| Formula | Space group | Theory | Result | experiment |
|---|---|---|---|---|
| KUCl4 | C2/c | r2SCAN+U | CBM effective mass 0.33 m_e | - |
| tetragonal Ca2EuSbBr3 | P4/mmm | r2SCAN+rVV10 | separation of the two highest valence bands in the VBM spin channel 0.00 eV | - |
| KCuCrCl6 | C2 | r2SCAN+U+rVV10 | effective hole mass parallel to a 18 m_e | - |
| In2O3 | R3m | r2SCAN meta-GGA | electron eff. mass (ab plane) 0.19 m_e; conduction-band effective mass along c 0.18 m_e | In2O3 (Ia-3): electron mass = 0.3 m_e (crystalline), electron mass = 0.3 m_e (density-of-states) |